DFT results

Ba$_4$InSb$_4$Tl$_3$ in #8 by GGA-PBEsol → mean distance from Tl to its 3 nearest neighbours 3.085 Å, mean distance from In to its 3 nearest neighbours 3.029 Å